Simulation summary

Ru(0001) (clean surface), reaction [C4H7O]* + MoO2Cl2 → Cl* + [C4H7O]MoO2Cl* at a full inhibitor layer of butanal (bound by butanal → C4H7O* + ½ H2; 3.8 per nm²), surface cell area 1.57 nm², p = 10 Pa by transition-state theory on r2SCAN+rVV10 (remark: not checked against measurements; from a constrained structure, not a true saddle; with estimated vibrations) → log10 of the forward rate per site in s⁻¹, ignoring the reverse reaction (400 °C) 4.2
m-ZrO₂(-111) hydroxylated with 4.5 bridging OH nm⁻², reaction O-H* + Ru(EtCp)(NC4H4) → O-Ru(NC4H4)* + EtCpH (Ru(EtCp)(NC4H4) = (ethylcyclopentadienyl)(pyrrolyl)ruthenium), supercell area of 1.33 nm² by r2SCAN+rVV10 → H-C distance at the transition state (a bond that the reaction forms) 1.27 Å, Ru-O distance at the transition state (a bond that the reaction forms) 1.97 Å, O-H distance at the transition state (a bond that the reaction breaks) 1.35 Å, lower bound on the transition state's imaginary frequency 932 cm-1
isolated system of one neutral lithium atom and one neutral hafnium atom, head-on impact, CM-frame energies, lowest electronic state obtained by scalar-relativistic Hartree-Fock (remark: not checked against measurements) → distance of closest approach (at 300 eV) 0.530 Å, distance of closest approach (at 1000 eV) 0.3452 Å, distance of closest approach (at 3000 eV) 0.2174 Å
SiH₂Cl_ad on the Si-terminated (112) facet of tetragonal MoSi₂ in the presence of 16.9 preadsorbed silicon atoms per nm², A = 1.24 nm² by optB88-vdW//rev-vdW-DF2 (remark: the same calculation in rev-vdW-DF2 missed its lab check on clean surfaces; the surface itself rearranges; the layer rearranges into a lower form than its reference; the layer has a lower arrangement that the search missed) → formation energy (against SiH4(g), HCl(g) and H2(g)) -1.80 eV
post-reaction complex of the ligand exchange RuCl₂(CO)₃ + Si₂H₆ → RuHCl(CO)₃ + SiH₃SiH₂Cl in the gas phase, S = 0 by PW6B95-D3(BJ)//ωB97X-D3(BJ) (remark: not checked against measurements) → enthalpy at 298 K relative to the separated reactants -99.8 kJ/mol
a bilayer of α-In2Se3-type Ga2S3 (fourfold side down) in AbBcA CaAbC stacking, sites lettered from the bottom, anions in capitals by r2SCAN+rVV10 (remark: not checked against measurements) → energy relative to AbBcA BcCaB stacking 0.66 meV per unit cell, electrostatic potential step (vacuum above minus below) -3158.7 mV, electron transfer from the lower layer to the upper -1.12 ×10¹² cm⁻²
diamond cubic Si [Fd-3m, cubic], Znᵢ diffusion, path: the lowest for long-range travel, charge 0 by DFT-PBEsol (remark: the same calculation in r2SCAN missed its lab check) → migration volume (positive if pressure raises the barrier) 1.7 Å³, slope of the migration barrier with tensile biaxial strain in the (001) plane -12 meV/%, slope of the migration barrier with tensile strain under uniaxial stress along [110] (minimum over orientations) -59 meV/%, slope of the migration barrier with tensile strain under uniaxial stress along [110] (maximum over orientations) 48 meV/%
amorphous SiO₂ with 4.1×10¹⁴ OH/cm², reaction O-H* + MoO2Cl2 → O-MoO2Cl* + HCl at a full inhibitor layer of HCOOH (bound by HCOOH + OH* → CHO2* + H2O; 4.1 per nm²), less one molecule per cell,, surface cell area 1.45 nm², p = 10 Pa by transition-state theory on ωB97M-V//r2SCAN+rVV10 (remark: not checked against measurements; one patch of a glass that a learned potential made; the slab has a lower form; with estimated vibrations) → log10 of the net rate per site in s⁻¹, ignoring competing reactions (250 °C) -3.3, log10 of the net rate per site in s⁻¹, ignoring competing reactions (400 °C) -2.8, log10 of the net rate per site in s⁻¹, ignoring competing reactions (550 °C) -2.4
elementary step SiHI₂* → SiI₂* + H* at the Co/Si-terminated (110) surface of CoSi₂ by rev-vdW-DF2 (remark: this method missed its lab check) → activation barrier from the adsorbed reactant 0.25 eV
aqueous Si-H hydrolysis of the SiGe model cluster SiH(GeH₃)₂-H by H2O, microsolvated by 3 additional waters, in pure water, direct adduct-free channel by PBE0-D3(BJ)/SMD//B3LYP-D4 (remark: this method missed its lab check; the change with temperature is unreliable) → log10 of the Eyring rate per bond in s⁻¹ (80 °C, in pure water) -6.8, log10 of the Eyring rate per bond in s⁻¹ (160 °C, in pure water) -4.8
gas-phase dissociative ionization e⁻ + MnCp(OH) → Mn(OH) + Cp⁺ + 2 e⁻ by PBE0-D3(BJ)//ωB97X-D3(BJ) (remark: not checked against measurements) → thermochemical threshold energy at 0 K 11.43 eV
Al₂O₃ (amorphous, initially bare) after HCl adsorption to a surface coverage of 9.9 per square nanometer, cell area 1.11 nm² by r2SCAN+rVV10 (remark: a rebuilt layer, which a real surface needn't reach; from a provisional projection; one patch of a glass that a learned potential made) → mean Cl-Al ICOHP (added Cl bonded to 1 Al) -6.83 eV, mean Cl-Al bond order ICOBI (added Cl bonded to 1 Al) 0.80
B-substituted wurtzite GaN (12.5% cation-site substitution), fully relaxed, single Ga₄₂B₆N₄₈ SQS by DFT (r2SCAN) (remark: the same calculation in r2SCAN+rVV10 missed its lab check) → optical permittivity perpendicular to c 5.35, optical permittivity along c 5.54
bare Mo(110) slab, C atom (bonded to 2 H and 2 C; one of 2 alike) of intact adsorbed 3-hexyne, adsorbate coverage of 0.89 per nm² by PBEsol ΔSCF on r2SCAN+rVV10 geometries (remark: not checked against measurements) → core-level C 1s binding-energy shift (relative to C bonded to 2 H and 2 C in gaseous hexyne, after adding the adsorbate-free surface's work function) -1.67 eV
F/diamond(100), coverage 4.0 F nm⁻², adsorbed on the clean 2×1 reconstruction with symmetric dimers, removal of one surface atom as CF2(g), cell area 1.01 nm² by r2SCAN+rVV10 (remark: not checked against measurements; an upper bound; its electronic state is in doubt; r2SCAN+rVV10's magnetism here may be an artefact) → removal energy (at the easiest site found, with any ligands taken from the surface) 8.18 eV
HfO₂:Er (18.8 cat%) in the monoclinic P21/c phase with compensating V_O on 4.69% of sites, fully relaxed, single Hf₂₆Er₆O₆₁ SQS by DFT-PBEsol (remark: not checked against measurements; the polar phase is strongly distorted) → energy relative to the polar Pca21 phase -18.8 meV per formula unit